Task: estimate the r²SCAN+rVV10 fit to orders result for Ag2FeGaTe4 in P-4m2 (transition: Néel).
Answer: Néel temperature in the mean-field approximation from a fit to the energies of magnetic configurations 1204 K, θ_CW (fit to energies of magnetic configurations) -1332 K, spin-wave bandwidth from exchange constants fitted to magnetic orderings 163 meV and magnon velocity v_m by energy-mapping analysis 61.8 km/s

Task: estimate the r²SCAN+rVV10 fit to orders result for NaMnSb in P4/nmm (transition: Néel).
Answer: Néel temperature in the mean-field approximation from a fit to the energies of magnetic configurations 1095 K, θ_CW (fit to energies of magnetic configurations) -1678 K, spin-wave bandwidth from exchange constants fitted to magnetic orderings 127 meV and magnon velocity v_m by energy-mapping analysis 27.0 km/s

Q: What does r²SCAN fit to orders, mean field give for NiAs-type manganese(II) selenide in P6₃/mmc (transition: Néel)?
A: The Néel temperature in the mean-field approximation from a fit to the energies of magnetic configurations is 618 K.